Simulation summary

Within PET-OMat-S (machine-learned potential), rhombohedral Ti₇VC₄ in #160 is found to have a C44 of 51.21 GPa and a Poisson's ratio ν_H in the Hill approximation of 0.312.

orthorhombic iron disilicide was studied in DD-PBE0, where its calculated largest E_g near the Fermi energy equals 1.035 eV and its calculated E_gap (HOMO-LUMO) equals 1.035 eV. Experimentally, FeSi2 (Cmce) has a band gap of 0.87 eV (β, pseudo-direct, approximate).

Within PET-OMat-S (machine-learned potential), a neutral Cu-on-Ir antisite (next to 4 Cu and 8 Ir) in Ir3Cu in C2/m (36-atom cell, Ir-rich) is found to have a formation energy of -0.1 eV.

The (010) face of monoclinic Au₂SnBi₂ in #11 (8.6 Å thick) was studied in DFT-HSE06, where its vacuum work function equals 4.2 eV.

Ge5Si3C2 in Imm2 was studied in rev-vdW-DF2 (remark: doubtful: it includes the strain energy of another functional's geometry), where its formation energy from the elements equals 0.4 eV/atom.

Within SevenNet-0 (machine-learned potential), monoclinic SrCuInS₃ in #11 (remark: without LO-TO splitting) is found to have a highest Γ-point phonon frequency of 261 cm⁻¹.

Au substituting for Cu in Ag3Cu in P4/nmm (25% Au) was studied in DFT-PBEsol, where its D(E) averaged from about 0.4 eV below to about 0.4 eV above E_F equals 0.279 states/eV per atom.

Within r2SCAN+rVV10, Co substituting for Cu (site 2 of 2) in Cu3PSe4 in Pmn21 (1 in 12) (remark: doubtful: it includes the strain energy of another functional's geometry) is found to have a substitutional energy of 0.4 eV.

Within DFT-r2SCAN, the (110) face of tetragonal Ta₂NbWC₄ in #99 (11.1 Å thick) is found to have a D(E) averaged from about 0.2 eV below to about 0.2 eV above E_F of 0.394 states/eV per atom.

Within HISS, Ta2Mo2S5Se3 in P3m1 is found to have a D(E) averaged from about 0.4 eV below to about 0.4 eV above E_F of 0.293 states/eV per atom.

The (010) face of monoclinic Al₂PN in #8 (15.6 Å thick) was studied in DFT-r2SCAN, where its γ_surf equals 1.0 J/m2.

Within vdW-DF3-opt2, Mg3PdAl3Sn2 in P-62m is found to have a calculated VBM–CBM gap of 0.0 eV.

HfSn3S5Se3 in Pm was studied in SCAN+rVV10 (remark: doubtful: it includes the strain energy of another functional's geometry), where its formation energy from the elements equals -0.7 eV/atom.

Within DFT-PBEsol, monoclinic CaBiS₂Cl in #12 is found to have a formation energy from the elements of -1.4 eV/atom.

A neutral Hf antisite on the Cr site (Hf(Cr)) in cubic HfTiCr₄ in #216 (24-atom cell, μ_i = μ_i(pure element)) was studied in WC (remark: doubtful: it includes the strain energy of another functional's geometry), where its formation energy equals 1.4 eV.

orthorhombic Ni₂AgSn in #40 was studied in DFT-PBEsol, where its D(E) averaged from about 0.2 eV below to about 0.2 eV above E_F equals 0.647 states/eV per atom, its shear modulus (VRH average) equals 42.30 GPa, its VRH-averaged elastic modulus E equals 116.2 GPa, its Poisson's ratio ν_H in the Hill approximation equals 0.374, its aggregate compressional wave velocity V_P equals 4.579 km/s and its isotropic aggregate V_S equals 2.056 km/s.

Within DFT-HSE06, tetragonal LiFeCl₄ in #82 is found to have a calculated largest E_g near the Fermi energy of 3.552 eV, a calculated E_gap (HOMO-LUMO) of 3.552 eV and a maximum spin magnetic moment on a single atom of 4.020 Bohr magnetons.

A neutral Ag vacancy (V(Ag)) in orthorhombic Ag₂CrGaF₈ in #65 (24-atom simulation cell) was studied in r2SCAN+rVV10, where its total spin moment per cell equals 5 Bohr magnetons and its maximum spin magnetic moment on a single atom equals 2.418 Bohr magnetons.

Ca replacing Pd (Ca(Pd)) in L12 FePd₃ (sublattice concentration 1/24) was studied in DFT-r2SCAN, where its D(E) averaged from about 0.4 eV below to about 0.4 eV above E_F equals 0.725 states/eV per atom, its spin polarization near E_F equals -50.54 % and its maximum spin magnetic moment on a single atom equals 3.603 Bohr magnetons.

In replacing Si (In(Si)) (next to 2 Ge and 2 Si) in tetragonal SnGe₃Si₆ in #119 (sublattice concentration 1/30) was studied in DFT-HSE06, where its calculated largest E_g near the Fermi energy equals 0.614 eV and its calculated E_gap (HOMO-LUMO) equals 0.000 eV.

Within DFT-r2SCAN, Zr3Pt3Zn2Ga in Amm2 is found to have a mass density of 11.18 g/cm3, a mean NN distance of 2.679 angstrom, a lattice parameter a of 3.548 angstrom, a lattice constant b of 12.41 angstrom, a c of 7.143 angstrom and a mean Ga–neighbor distance (4 nearest neighbors) of 2.608 angstrom.

tetragonal CaCo₂Sn₂ in #139 was studied in DFT-PBEsol, where its volume equals 19 Å³ per atom.

orthorhombic BaGa₂Ge₂ in #63 was studied in DFT-r2SCAN, where its lattice parameter a equals 4.381 angstrom, its lattice constant b equals 10.82 angstrom and its c equals 10.20 angstrom.

Within DFT-HSE06, the (11-20) surface of YScAsTe in R3m (10.0 Å film) (remark: doubtful: it includes the strain energy of another functional's geometry) is found to have a γ_surf of 1.0 J/m2.

monoclinic Sr₂TaN₃ in #15 was studied in DFT-HSE06, where its calculated direct band gap equals 3.581 eV.

A neutral Y antisite on the La site (Y(La)) in orthorhombic LaY₃As₄ in #65 (32-atom simulation cell) was studied in N12, where its D(E) averaged from about 0.4 eV below to about 0.4 eV above E_F equals 0.142 states/eV per atom.

Within DFT (LDA), orthorhombic Cd₄Zn₃Te₇ in #44 is found to have a calculated largest E_g near the Fermi energy of 0.650 eV and a calculated E_gap (HOMO-LUMO) of 0.650 eV.

Within DFT-r2SCAN, the (001) face of orthorhombic SrCuSn₂ in #63 (6.8 Å thick) (remark: doubtful) is found to have a D(E) averaged from about 0.2 eV below to about 0.2 eV above E_F of 0.600 states/eV per atom.

A neutral H vacancy (V(H)) in cubic NaCaIrH₆ in #216 (72-atom simulation cell) was studied in DFT-r2SCAN (remark: doubtful), where its maximum spin magnetic moment on a single atom equals 0.124 Bohr magnetons.

Within SCAN+rVV10, rhombohedral Fe₂RuB₃ in #155 is found to have a volume of 9 Å³ per atom.

Within DFT-r2SCAN, a neutral Pt antisite on the Pd site (Pt(Pd)) in orthorhombic FePtPd₂Ni₄ in #47 (32-atom cell, μ_i = μ_i(pure element)) (remark: doubtful: it includes the strain energy of another functional's geometry) is found to have a formation energy of -0.4 eV.

The (101̄0) face of hexagonal Ti₃In₃Al₂ in #189 (19.2 Å thick) was studied in AM05, where its D(E) averaged from about 0.2 eV below to about 0.2 eV above E_F equals 0.722 states/eV per atom.